Calculated properties

Task: estimate the DFT (r2SCAN) result for a two-dimensional crystal of CuF2 (copper(II) fluoride).
Answer: average nearest-neighbour interatomic distance 1.912 Å, thickness d from the bottommost to the topmost atom 1.881 Å, length of lattice vector a 3.362 Å, b 5.214 Å and avg. NN distance at the Cu site (4 neighbors) 1.915 Å

Task: estimate the DFT (PBE) result for C5Ti8 (R-3m, rhombohedral) ((0001)-plane biaxial strain: -3.6%, cell clamped out of plane).
Answer: average nearest-neighbour interatomic distance 2.078 Å, shortest center-to-vertex distance in the C coordination polyhedron 2.072 Å and distance from C to its farthest first-shell neighbor 2.114 Å

Q: What does DFT (PBEsol) give for Al3S4 (Fd-3m, cubic) ([001]–[110] shear strain: +1.12%)?
A: The average nearest-neighbour interatomic distance is 2.329 Å, the shortest center-to-vertex distance in the Al coordination polyhedron is 2.290 Å and the distance from Al to its farthest first-shell neighbor is 2.431 Å.

Task: estimate the r2SCAN+D3(BJ) result for Mo2S8VW (Imm2, orthorhombic) ([001]–[010] shear strain: +2.25%).
Answer: average nearest-neighbour interatomic distance 2.378 Å, shortest center-to-vertex distance in the W coordination polyhedron 2.376 Å and distance from W to its farthest first-shell neighbor 2.395 Å

Task: estimate the DFT (PBE) result for CN4Ti5 (Immm, orthorhombic) (-2.4% [001] uniaxial strain, lateral dimensions fixed).
Answer: average nearest-neighbour interatomic distance 2.102 Å, shortest center-to-vertex distance in the N coordination polyhedron 2.099 Å and distance from N to its farthest first-shell neighbor 2.131 Å

Task: estimate the DFT (PBE) result for Ag5CuIn2 (Pmm2, orthorhombic) ([100]–[001] shear strain: +3.6%).
Answer: average nearest-neighbour interatomic distance 2.879 Å, shortest center-to-vertex distance in the Ag coordination polyhedron 2.876 Å and distance from Ag to its farthest first-shell neighbor 3.041 Å

Task: estimate the DFT (PBE) result for LaTaO4 (lanthanum tantalate) (C2/c, monoclinic) (lattice parameters set to YTaO4 values).
Answer: average nearest-neighbour interatomic distance 1.965 Å and avg. NN distance at the La site (8 neighbors) 2.412 Å

Task: estimate the DFT (PBEsol) result for Be2S3Se2Zn3 (R3m, rhombohedral) ((0001)-plane biaxial strain: -2.25%, cell clamped out of plane).
Answer: average nearest-neighbour interatomic distance 2.230 Å, shortest center-to-vertex distance in the S coordination polyhedron 2.183 Å and distance from S to its farthest first-shell neighbor 2.295 Å

Task: estimate the DFT (PBEsol) result for Ge15Si (Pm, monoclinic) (-4.5% [010] uniaxial strain, lateral dimensions fixed).
Answer: average nearest-neighbour interatomic distance 2.403 Å, shortest center-to-vertex distance in the Si coordination polyhedron 2.379 Å and distance from Si to its farthest first-shell neighbor 2.407 Å

Task: estimate the DFT (PBEsol) result for AlGaNP (Pm, monoclinic) ([010]–[100] shear strain: +6.75%).
Answer: average nearest-neighbour interatomic distance 2.036 Å, shortest center-to-vertex distance in the N coordination polyhedron 1.885 Å and distance from N to its farthest first-shell neighbor 2.163 Å

Task: estimate the DFT (PBE) result for MnO (P42/mmc) (on the lattice of CuO).
Answer: average nearest-neighbour interatomic distance 1.966 Å and avg. NN distance at the Mn site (4 neighbors) 1.966 Å

Task: estimate the DFT (PBE) result for CdS5Zn4 (I-4m2, tetragonal) (lattice parameters set to CdZn4Se5 values).
Answer: average nearest-neighbour interatomic distance 2.507 Å and avg. NN distance at the S site (4 neighbors) 2.526 Å

Q: What does DFT (r2SCAN) give for As3Nb5P3Ta (Cm, monoclinic) ([010]–[001] shear strain: +3.6%)?
A: The average nearest-neighbour interatomic distance is 2.531 Å, the shortest center-to-vertex distance in the Nb coordination polyhedron is 2.506 Å and the distance from Nb to its farthest first-shell neighbor is 2.679 Å.

Q: What does DFT (LDA) give for a sheet of BiOI (+2% uniaxial strain along a shortest lattice vector)?
A: The average nearest-neighbour interatomic distance is 2.651 Å, the thickness d from the bottommost to the topmost atom is 6.006 Å, the shortest center-to-vertex distance in the I coordination polyhedron is 3.328 Å, the distance from I to its farthest first-shell neighbor is 4.216 Å and the in-plane strain perpendicular to the loading direction is -0.689 %.

Q: What does PBE+D3(BJ) give for In4SSeTe2 (P3m1, trigonal)?
A: The average nearest-neighbour interatomic distance is 2.720 Å, the length of lattice vector a is 4.135 Å, the unit cell dimension c is 16.76 Å and the avg. NN distance at the In site (4 neighbors) is 2.740 Å.

Q: What does DFT (PBEsol) give for a two-dimensional crystal of BaO4Sn3 (lattice parameters set to PbSn3O4 values)?
A: The average nearest-neighbour interatomic distance is 2.175 Å, the thickness d from the bottommost to the topmost atom is 2.588 Å and the avg. NN distance at the Ba site (4 neighbors) is 2.479 Å.

Q: What does DFT (PBE) give for CdZn4Se5 (I-4m2) (+0.75% shear strain between [110] and [001])?
A: The average nearest-neighbour interatomic distance is 2.506 Å, the shortest center-to-vertex distance in the Cd coordination polyhedron is 2.658 Å and the distance from Cd to its farthest first-shell neighbor is 2.661 Å.

Task: estimate the DFT (PBEsol) result for Pt2SSe (P-6m2, hexagonal) (lattice parameters set to Ni2SSe values).
Answer: average nearest-neighbour interatomic distance 2.396 Å and avg. NN distance at the Pt site (8 neighbors) 2.442 Å

Q: What does DFT (PBE) give for a two-dimensional crystal of SbScSe2Te (+1% equibiaxial in-plane strain)?
A: The average nearest-neighbour interatomic distance is 2.828 Å, the thickness d from the bottommost to the topmost atom is 6.605 Å, the shortest center-to-vertex distance in the Sb coordination polyhedron is 2.954 Å and the distance from Sb to its farthest first-shell neighbor is 3.050 Å.

Q: What does DFT (PBEsol) give for GeSi4C5 (R3m) (on the lattice of SnSi4C5)?
A: The average nearest-neighbour interatomic distance is 1.936 Å and the avg. NN distance at the Ge site (4 neighbors) is 1.989 Å.

Q: What does DFT (PBEsol) give for CaGe2O6Zn (P4/mmm, tetragonal) (lattice parameters set to CaZnTi2O6 values)?
A: The average nearest-neighbour interatomic distance is 2.057 Å and the avg. NN distance at the Ge site (6 neighbors) is 1.911 Å.

Q: What does DFT (r2SCAN) give for SrAl2TiO6 (P4/mmm) (on the lattice of SrAl2ZrO6)?
A: The average nearest-neighbour interatomic distance is 1.972 Å and the avg. NN distance at the Ti site (12 neighbors) is 2.489 Å.

Q: What does DFT (PBEsol) give for AuInO2 (R-3m, rhombohedral) (remark: doubtful)?
A: The average nearest-neighbour interatomic distance is 2.072 Å, the unit cell dimension c is 18.51 Å and the avg. NN distance at the Au site (2 neighbors) is 2.036 Å.

Q: What does DFT (PBEsol) give for Bi2LiNaO6 (R3, rhombohedral) (lattice parameters set to NaLiNb2O6 values)?
A: The average nearest-neighbour interatomic distance is 2.032 Å and the avg. NN distance at the Bi site (6 neighbors) is 2.089 Å.